{"formula": "4H-carborundum", "case": "substitutional B impurity at the C site paired with a substitutional Mg impurity at the Si site, quasi-cubic (k) C and Si sites, total magnetic moment 0 μ_B for q = -1 and 1 μ_B for q = -2, metastable configuration for q = -1", "xc": "r2SCAN meta-GGA", "remark": "this method missed its lab check", "double acceptor level (−/2−) above E_v [eV]": 1.40, "double acceptor level (−/2−) below E_c [eV]": 1.21}
{"formula": "cubic scandium(III) oxide", "sg": "Ia-3, #206", "case": "Ni interstitial defect", "xc": "HSE06 hybrid DFT", "remark": "a lower state may be missing; less sure for a partly filled d or f shell; a charge may not be stable; the host's gap may be too narrow; this method missed its lab check", "triple donor level (3+/2+) above E_v [eV]": 0.40, "triple donor level (3+/2+) below E_c [eV]": 5.31}